InTa4C2P (space group P-6m2, #187), Nb-on-Ta substitution (site 1 of 2), 1 out of 16
functional: OFR2
near-Fermi-level density of states (DOS, window half-width ≈ 0.4 eV): 0.375 states/eV per atom

TaNbWMo (space group P4mm), (110) surface, 9.0 Å film
functional: r2SCAN+SOC
near-Fermi-level density of states (DOS, window half-width ≈ 0.2 eV): 0.836 states/eV per atom